Relaxed structures from a DFT study of these cases:
- the reaction AlCl3* + PMe3(g) → AlCl3(PMe3)* at a top Al atom (originally bonded to 3 O) on bare amorphous Al2O3
- the reaction AlCl3(PMe3)* + 3 H* (on O) → Al vacancy holding 3 H + AlCl3(PMe3)(g) at a top Al atom (originally bonded to 3 O) on bare amorphous Al2O3
- the reaction Al* + 3 HCl(g) + PMe3(g) → Al vacancy holding 3 H + AlCl3(PMe3)(g) at a top Al atom (originally bonded to 3 O) on bare amorphous Al2O3
- a top Al atom (originally bonded to 3 O) carrying 3 Cl (the surface has 3 H on its O atoms) on bare amorphous Al2O3
- a top Al atom (originally bonded to 3 O) carrying 3 Cl and 1 PMe3 (the surface has 3 H on its O atoms) on bare amorphous Al2O3

They can include metastable forms and reference structures, such as a clean host or a free molecule. Learned potentials proposed many of the starting structures, and made any amorphous part.

A slab (Al36C3Cl3H18O57P), relaxed in r2SCAN+rVV10 with the first 52 atoms held:
118
Lattice="10.3634 0 0 -0.0736 10.699 0 0 0 30" pbc="T T F"
H 0.559 4.656 6
H 9.607 0.713 6.199
H 5.632 10.403 6.731
O 0.467 5.129 6.829
O 9.748 10.666 6.761
H 9.216 6.821 7.071
O 5.081 10.394 7.52
H 5.85 3.325 7.611
H 1.074 0.032 7.696
O 8.667 6.339 7.703
O 9.895 2.857 7.856
O 7.309 9.059 7.923
O 7.394 1.112 8.008
O 5.21 2.731 8.013
O 2.407 3.369 8.13
Al 9.449 4.684 8.081
Al 1.776 5.05 8.104
O 2.843 6.349 8.106
Al 8.641 10.293 8.097
O 1.708 0.529 8.281
Al 1.059 2.227 8.485
Al 5.694 1.061 8.626
O 7.882 4.029 8.639
O 9.609 8.793 8.656
Al 8.473 2.212 8.85
Al 5.698 9.097 8.78
Al 8.071 7.672 8.858
O 3.776 9.044 9.201
Al 3.864 3.176 9.336
O 0.419 4.942 9.326
O 9.387 0.712 9.424
Al 3.141 7.388 9.432
O 4.031 1.361 9.509
O 6.329 7.542 9.528
Al 2.936 10.63 9.5
O 5.972 10.427 9.972
Al 6.879 4.149 10.114
O 0.801 2.328 10.245
O 5.134 4.168 10.174
Al 10.305 8.272 10.16
O 1.593 7.613 10.329
O 9.011 7.104 10.36
O 7.605 2.534 10.503
O 2.728 4.054 10.619
Al 0.226 0.58 10.739
O 4.096 6.629 10.674
Al 0.954 4.024 10.781
O 1.936 10.629 10.955
O 7.274 5.504 11.122
Al 5.875 6.843 11.183
O 9.971 9.604 11.252
Al 4.009 4.947 11.604
Al 5.927 10.161 11.722
Al 8.939 6.01 11.78
O 10.169 4.621 11.939
Al 8.044 1.879 12.059
Al 1.848 7.185 12.071
O 9.752 1.321 12.176
O 6.253 8.403 12.194
H 5.287 3.174 12.488
O 0.102 7.327 12.521
O 7.257 0.378 12.62
O 4.339 3.393 12.615
O 5.246 5.822 12.612
O 4.421 10.607 12.629
Al 2.527 10.343 12.66
O 2.419 5.654 12.785
O 2.788 8.484 12.825
Al 10.016 9.005 12.898
O 7.19 2.995 13.089
O 2.237 1.439 13.416
O 0.893 10.097 13.477
O 8.625 5.608 13.558
Al 0.407 1.136 13.678
Al 9.996 4.469 13.726
O 8.542 9.076 13.842
Al 3.463 2.558 13.885
Al 6.928 8.404 13.863
O 10.231 2.811 14.157
Al 5.278 5.888 14.323
Al 4.885 0.011 14.415
Al 7.938 0.088 14.394
Al 6.386 2.812 14.605
Al 2.264 5.695 14.616
Al 3.049 8.268 14.586
O 4.868 1.791 14.671
O 6.639 6.944 14.743
O 6.328 9.86 14.736
O 9.545 0.626 14.925
O 3.046 3.97 14.934
O 3.824 6.651 14.908
O 0.646 5.105 15.023
O 6.156 4.523 15.101
Al 7.749 5.508 15.084
O 1.606 7.426 15.109
O 3.536 9.808 15.095
H 0.673 7.61 15.232
O 7.454 1.688 15.421
Al 9.14 2.317 15.509
O 8.749 4.148 15.82
H 2.868 3.774 15.868
Cl 9.018 6.93 16.495
Al 10.255 4.853 16.668
Cl 0.265 2.42 17.193
Cl 1.878 5.365 17.639
H 6.941 5.239 18.348
H 7.303 3.515 18.487
C 7.466 4.492 18.945
P 9.248 4.863 18.948
H 8.833 7.223 19.268
C 9.38 6.457 19.814
H 9.739 2.679 19.862
H 0.067 6.747 19.856
H 7.055 4.492 19.956
C 9.944 3.704 20.165
H 0.662 3.841 20.201
H 8.984 6.374 20.828
H 9.518 3.889 21.153

A slab (Al36C3Cl3H18O57P), relaxed in r2SCAN+rVV10 with the first 52 atoms held:
118
Lattice="10.3634 0 0 -0.0736 10.699 0 0 0 30" pbc="T T F"
H 0.559 4.656 6
H 9.607 0.713 6.199
H 5.632 10.403 6.731
O 0.467 5.129 6.829
O 9.748 10.666 6.761
H 9.216 6.821 7.071
O 5.081 10.394 7.52
H 5.85 3.325 7.611
H 1.074 0.032 7.696
O 8.667 6.339 7.703
O 9.895 2.857 7.856
O 7.309 9.059 7.923
O 7.394 1.112 8.008
O 5.21 2.731 8.013
O 2.407 3.369 8.13
Al 9.449 4.684 8.081
Al 1.776 5.05 8.104
O 2.843 6.349 8.106
Al 8.641 10.293 8.097
O 1.708 0.529 8.281
Al 1.059 2.227 8.485
Al 5.694 1.061 8.626
O 7.882 4.029 8.639
O 9.609 8.793 8.656
Al 8.473 2.212 8.85
Al 5.698 9.097 8.78
Al 8.071 7.672 8.858
O 3.776 9.044 9.201
Al 3.864 3.176 9.336
O 0.419 4.942 9.326
O 9.387 0.712 9.424
Al 3.141 7.388 9.432
O 4.031 1.361 9.509
O 6.329 7.542 9.528
Al 2.936 10.63 9.5
O 5.972 10.427 9.972
Al 6.879 4.149 10.114
O 0.801 2.328 10.245
O 5.134 4.168 10.174
Al 10.305 8.272 10.16
O 1.593 7.613 10.329
O 9.011 7.104 10.36
O 7.605 2.534 10.503
O 2.728 4.054 10.619
Al 0.226 0.58 10.739
O 4.096 6.629 10.674
Al 0.954 4.024 10.781
O 1.936 10.629 10.955
O 7.274 5.504 11.122
Al 5.875 6.843 11.183
O 9.971 9.604 11.252
Al 4.009 4.947 11.604
Al 5.933 10.137 11.721
H 4.525 2.524 11.764
Al 8.97 6.048 11.783
O 9.998 4.486 11.856
Al 8.144 1.792 11.984
Al 1.814 7.184 12.071
O 9.836 1.338 12.199
O 6.261 8.394 12.19
O 4.404 3.21 12.43
O 0.054 7.327 12.477
O 7.232 0.435 12.624
O 5.22 5.772 12.629
O 4.43 10.601 12.584
O 2.346 5.642 12.722
Al 2.551 10.334 12.677
O 2.756 8.481 12.802
Al 10.002 9.007 12.905
O 7.815 3.002 13.248
O 2.322 1.468 13.49
Al 9.323 4.011 13.455
O 8.617 5.641 13.534
O 0.901 10.1 13.469
Al 0.509 1.141 13.713
O 8.503 9.059 13.839
Al 3.565 2.671 13.893
Al 6.865 8.34 13.895
O 0.046 2.851 14.253
Al 4.865 0.016 14.383
Al 7.94 0.055 14.415
Al 5.098 5.663 14.366
Al 6.503 2.769 14.543
O 4.984 1.789 14.579
O 3.556 4.261 14.623
Al 2.371 5.62 14.586
Al 2.971 8.265 14.573
O 6.532 6.872 14.744
O 6.3 9.846 14.713
O 9.573 0.632 14.884
O 3.813 6.75 14.912
O 6.27 4.44 15.029
O 1.523 7.312 14.987
O 3.454 9.847 14.996
H 0.85 3.933 15.056
Al 7.728 5.557 15.056
H 0.594 7.444 15.19
O 7.483 1.63 15.448
O 0.996 4.824 15.479
Al 9.177 2.267 15.567
O 8.808 4.136 15.682
Cl 9.023 6.909 16.432
Al 10.113 4.842 16.878
Cl 0.097 2.373 17.365
H 6.384 4.205 17.706
H 7.176 2.689 18.136
Cl 1.195 5.625 18.34
C 6.954 3.698 18.487
P 8.507 4.594 18.812
H 7.323 6.706 18.816
H 6.341 3.637 19.389
C 7.953 6.173 19.527
H 8.827 6.789 19.741
H 9.44 2.702 19.991
C 9.21 3.734 20.252
H 7.392 5.999 20.447
H 10.134 4.234 20.541
H 8.503 3.751 21.083

A slab (Al36C3Cl3H18O57P), relaxed in r2SCAN+rVV10 with the first 52 atoms held:
118
Lattice="10.3634 0 0 -0.0736 10.699 0 0 0 30" pbc="T T F"
H 0.559 4.656 6
H 9.607 0.713 6.199
H 5.632 10.403 6.731
O 0.467 5.129 6.829
O 9.748 10.666 6.761
H 9.216 6.821 7.071
O 5.081 10.394 7.52
H 5.85 3.325 7.611
H 1.074 0.032 7.696
O 8.667 6.339 7.703
O 9.895 2.857 7.856
O 7.309 9.059 7.923
O 7.394 1.112 8.008
O 5.21 2.731 8.013
O 2.407 3.369 8.13
Al 9.449 4.684 8.081
Al 1.776 5.05 8.104
O 2.843 6.349 8.106
Al 8.641 10.293 8.097
O 1.708 0.529 8.281
Al 1.059 2.227 8.485
Al 5.694 1.061 8.626
O 7.882 4.029 8.639
O 9.609 8.793 8.656
Al 8.473 2.212 8.85
Al 5.698 9.097 8.78
Al 8.071 7.672 8.858
O 3.776 9.044 9.201
Al 3.864 3.176 9.336
O 0.419 4.942 9.326
O 9.387 0.712 9.424
Al 3.141 7.388 9.432
O 4.031 1.361 9.509
O 6.329 7.542 9.528
Al 2.936 10.63 9.5
O 5.972 10.427 9.972
Al 6.879 4.149 10.114
O 0.801 2.328 10.245
O 5.134 4.168 10.174
Al 10.305 8.272 10.16
O 1.593 7.613 10.329
O 9.011 7.104 10.36
O 7.605 2.534 10.503
O 2.728 4.054 10.619
Al 0.226 0.58 10.739
O 4.096 6.629 10.674
Al 0.954 4.024 10.781
O 1.936 10.629 10.955
O 7.274 5.504 11.122
Al 5.875 6.843 11.183
O 9.971 9.604 11.252
Al 4.009 4.947 11.604
Al 5.951 10.162 11.72
H 4.668 2.646 11.838
Al 8.951 6.025 11.796
O 10.123 4.577 11.975
Al 1.831 7.187 12.043
Al 8.154 1.915 12.061
O 9.839 1.365 12.196
O 6.281 8.399 12.173
O 4.381 3.278 12.507
O 0.093 7.321 12.499
O 7.248 0.465 12.607
O 2.431 5.618 12.589
O 5.198 5.821 12.645
O 4.419 10.55 12.59
Al 2.522 10.323 12.669
O 2.707 8.45 12.886
Al 10.012 9 12.909
O 7.744 3.06 13.31
O 2.296 1.386 13.408
O 0.877 10.106 13.488
O 8.589 5.727 13.591
Al 0.475 1.172 13.706
Al 9.824 4.415 13.786
O 8.52 9.063 13.842
Al 3.509 2.54 13.878
Al 6.897 8.377 13.861
Al 2.385 5.361 14.332
Al 7.909 0.093 14.387
O 0.07 2.865 14.353
Al 5.116 5.862 14.364
Al 4.798 10.676 14.387
Al 6.441 2.8 14.51
O 4.952 1.747 14.557
Al 2.836 8.283 14.677
O 6.314 9.842 14.695
O 3.171 3.942 14.783
O 0.675 5.447 14.773
O 6.474 6.955 14.758
O 9.537 0.646 14.869
O 3.562 6.62 14.894
O 6.11 4.499 15.014
Al 7.617 5.546 15.048
H 0.469 6.396 14.952
O 3.517 9.794 15.078
O 7.409 1.631 15.419
O 1.28 7.93 15.42
Al 9.085 2.291 15.46
H 0.723 8.707 15.529
O 8.682 4.146 15.741
Cl 8.6 6.748 16.797
H 2.495 4.327 16.94
Al 9.117 4.539 17.433
H 1.385 7.239 17.502
Cl 9.88 2.257 17.582
C 2.322 4.258 18.015
H 2.21 3.202 18.259
H 3.184 4.665 18.548
P 0.825 5.137 18.528
C 1.231 6.896 18.529
Cl 7.617 4.37 18.944
H 0.399 7.458 18.954
H 2.131 7.07 19.121
H 0.376 3.625 20.348
C 0.617 4.686 20.275
H 10.156 5.254 20.704
H 1.537 4.892 20.824
